Simulation summary

At the SCAN level, β-SiC shows a computed electronic band gap of 1.71 eV. In experiments on it, the band gap is 2.3 eV (3C, indirect). At the HSE06@PBE level, CdPbCs2Cl6 [P4/mmm] (+0.5% (001) biaxial strain) shows a computed electronic band gap of 1.99 eV. According to HSE06@PBE, Al2GaP3 [Imm2] has a computed electronic band gap of 2.28 eV. According to vdW-DF-cx, Hf2CN [C2/m] (on the lattice of Nb2CN) has a computed electronic band gap of 0.00 eV. According to PBE, K3CO3F [R-3c] (+2% biaxial strain in the (10-10) plane) has a computed electronic band gap of 3.76 eV. According to LDA, GaIn2ScO6 [R3] (+3% (0001) biaxial strain) has a computed electronic band gap of 1.84 eV. According to PBE0@PBE, In3P2As [P3m1] (P3m1 atomic arrangement with 33% mixed pairs) has a computed electronic band gap of 1.75 eV. At the GW (G0W0 from PBE) level, HgPbSe2 [R3m] (same cell size and shape as PbHgTe2) (remark: doubtful: the gap is so narrow that the bands may be crossed or inverted) shows a computed electronic band gap of 0.14 eV. According to HSE06@PBE, AlGaSb2 [R3m] has a computed electronic band gap of 0.62 eV. According to PBE, an atomically thin sheet of InBiS3 has a computed electronic band gap of 1.51 eV. At the PBEsol level, T2-V5B2Si (under uniaxial strain of +3% in the [110] direction, other dimensions fixed) shows a computed electronic band gap of 0.00 eV. According to AM05, ZnHg2Te3 [P3m1] has a computed electronic band gap of 0.00 eV. According to PBEsol, GeSi5C2 [R3m] (biaxially strained by +2% in the (0001) plane, cell otherwise fixed) has a computed electronic band gap of 0.00 eV. At the HSE06@PBE level, SnHfSi2O8 [I-4m2] shows a computed electronic band gap of 4.41 eV. At the r²SCAN level, Ga4NP3 [P-4m2] (strained +2.25% in shear between [100] and [001]) shows a computed electronic band gap of 0.89 eV. According to optB88-vdW, Ni2PtCoSi4 [Pm] (under uniaxial strain of +1.6% in the [100] direction, other dimensions fixed) has a computed electronic band gap of 0.00 eV.